Calculated properties

crystal; symmetry; case; theory; remark; result
Al8Mo3; C2/m; nitrogen–vacancy complex (N_i–V_Al), vacancy on the 4i Al site whose nearest neighbor is Al at 2.68 Å, cell with β = 101°; PBEsol + defect scattering theory; "not checked against measurements; only the initial slope, as a whole at.% may add far less; may not be converged with the cell's size"; Tr(Δρ0)/(3c) (c → 0) 4310 μΩ cm per at.%
a parallel bilayer of GaS in AbbA BccB stacking; -; at +2% biaxial strain, sites lettered from the bottom, anions in capitals; rev-vdW-DF2 with spin-orbit coupling; not checked against measurements; change in average atomic-site electrostatic potential from the bottom layer to the top layer -11.2 mV
intermediate, In-P cleavage in In(OH)2(H2O)-PH2 by H2O (aq), cluster model of InP; -; "6 further explicit waters, in pure water, hydrolysis; at this point: with the bond whole and no new group other than water on the metal"; ωB97M-V/SMD//B3LYP-D4; -; "Wiberg bond index (WBI) for the In-P bond to the departing group 0.44; intrinsic atomic orbital (IAO) charge on the In center 1.47 e; intrinsic atomic orbital (IAO) charge of the departing phosphorus 0.20 e"
Mg-Ti co-doped h-BN-like AlN (16.7% Mg, 16.7% Ti of cation sites), constrained to be planar; -; clamped to the wurtzite phase's (0001) plane at +1% biaxial strain, one quasi-random Al32Mg8Ti8N48 cell; DFT-LDA; not checked against measurements; "cell length a 3.200 Å; unit-cell dimension along the c axis 4.307 Å"
outward N diffusion step at the TiSi(210) surface terminated by Si and Ti; -; axes b < c < a, the most weakly bound atom of an adsorbed layer of 5.1 N atoms/nm² (5 per cell), with the others left on the surface, from its most stable site 2.15 to 4.3 Å deep to that up to 2.15 Å deep; rev-vdW-DF2 + harmonic transition-state theory; not checked against measurements; "log₁₀(k/s⁻¹) at 200 °C 1.0; log₁₀(k/s⁻¹) at 300 °C 3.0; log₁₀(k/s⁻¹) at 400 °C 4.5"
gaseous NbCl4(OiPr); -; name: tetrachloro(isopropoxo)niobium; G0W0@ωB97X-D3(BJ)//ωB97X-D3(BJ); not checked against measurements; "vertical ionization energy from occupied level 19 (counted from the HOMO, degenerate levels as one) 24.7 eV; vertical ionization energy from occupied level 20 (counted from the HOMO, degenerate levels as one) 25.1 eV; vertical ionization energy from occupied level 21 (counted from the HOMO, degenerate levels as one) 25.2 eV; vertical ionization energy from occupied level 22 (counted from the HOMO, degenerate levels as one) 31.3 eV"
H scission step BH2OC(CH3)(CHC(CH3)(O))* → BHOC(CH3)(CHC(CH3)(O))* + H* on the (321) facet of Mo; -; -; rev-vdW-DF2; "this method missed its lab check; a lower, chelated state may have been missed"; activation energy from the adsorbed reactant 0.20 eV
Ga-Zn-O in the amorphous phase (Ga:Zn at. ratio 2:1); -; "O atom (neighbours Ga at 1.81 Å (which has 4 O), Zn at 1.88 Å (4 O), Ga at 1.88 Å (3 O); 2.51 Å from the defect) at an O vacancy with one H 3.0 Å away (charge 0; as H on metal; the missing O was bonded to 2 Ga and 2 Zn; the metals nearest to the vacant site are Ga at 1.9 Å, Zn at 2.1 Å, Ga at 2.1 Å, Zn at 3.2 Å and Ga at 3.2 Å)"; DFT (r2SCAN); "not checked against measurements; a learned potential made the glass; this form is never the stable one in HSE06"; "¹⁷O Fermi contact term -21.8 MHz; principal ¹⁷O hyperfine coupling constant of smallest magnitude -14.5 MHz; intermediate-magnitude principal component of the oxygen-17 hyperfine interaction -14.8 MHz; oxygen-17 principal hyperfine parameter A of largest magnitude -36.0 MHz"